Calculated properties

B2GP-PLYP-D3(BJ)//ωB97X-D3(BJ) predicts that the gas-phase dissociative electron attachment e⁻ + SiMe2(OSiH3) → SiMe(OSiH3) + CH3⁻ (remark: not checked against measurements) has a thermochemical threshold E_th(0 K) of 2.35 eV.
HSE06-D3(BJ)//r2SCAN+rVV10 predicts that an inhibitor layer of aniline (bound by aniline + OH* → C6H6N* + H2O) on amorphous Al2O3 with 7.2 OH/nm² (1.11 nm² cell) (remark: r2SCAN+rVV10 missed its lab check on layers' densities and losses; one patch of a glass that a learned potential made; the full layer is unfavourable at 200 °C and 100 Pa; the slab has a lower form) has a ΔE per molecule added, θ = 3.6 → 4.5 nm⁻² of 0.44 eV and a ΔE per molecule added, θ = 4.5 → 5.4 nm⁻² of 1.77 eV.
PBEsol gives NaCl-type AlN with Er substituting 33.3% of the cations (stress-free, one quasi-random Al32Er16N48 cell) (remark: not checked against measurements) an a-axis length of 4.392 Å.
r2SCAN gives a pair made of a Zn substitutional and a C substitutional in c-Si (charge -1, Cs but nearly C3v symmetry, local vibrational mode: the 2nd highest of 3) a harmonic vibrational frequency shift on substituting ¹³C for the defect's ¹²C of -20.6 cm^-1.
r2SCAN+rVV10 predicts that the reaction O-H* + Ru(tmm)(CO)3 → O-Ru(CO)3(tmm·H)* (Ru(tmm)(CO)3 = tricarbonyl(trimethylenemethane)ruthenium) at a full inhibitor layer of 3-hexyne (bound by hexyne + H* → C6H11*; 3.0 per nm²), less one molecule per cell, on hydroxylated m-ZrO2(-111) with 4.5 × 10¹⁴ bridging OH/cm² (1.33 nm² cell) (remark: not checked against measurements; the reference layer relaxed to a lower form) has an energy of the transition state with respect to the separated reactants of 0.82 eV, an activation barrier relative to the adsorbed state of 1.49 eV, a shift of the transition-state energy by the inhibitor, inhibited less uninhibited surface, each at its best site of 0.60 eV and a final-state energy with products adsorbed, relative to reactants at infinite separation of -0.36 eV.
rev-vdW-DF2 gives the band of the Zn-O stretch of O bonded to two Hf and Zn (mixed with the motion of the slab's own bonds; 2 modes per cell) at the reacting site after the step O-H* + ZnEt2 → O-ZnEt* + C2H6 on OH-covered monoclinic HfO2(-111) (2.3 terminal OH nm⁻², 2.3 bridging OH nm⁻²) (1.3 nm² cell) (remark: such values missed their lab check in r2SCAN+rVV10; the product may have lower forms; less sure, as it couples to atoms that were held) a harmonic vibrational frequency (intensity-weighted average) of 666 cm^-1.
r2SCAN gives Pt diffusion via vacancies in RuAl in Pm-3m (on Ru's site, paired with a vacancy of Ru) (remark: not checked against measurements; activation energies built on it missed their lab check) a 3D migration barrier of 2.32 eV and an E_saddle,max (solute hops) − E_min (solute–vacancy pair) of 2.32 eV.
LAK on r2SCAN geometries predicts that an In atom (bonded to 6 O at 2.08 to 2.41 Å) in a-InGaZnO4 cooled at a rate of 3 × 10¹² K/s (defect-free, quenched sample 5) (remark: such values missed their lab check, which had only other elements; a learned potential made the glass) has a ¹¹⁵In nuclear quadrupole coupling constant (C_Q) of 237 MHz.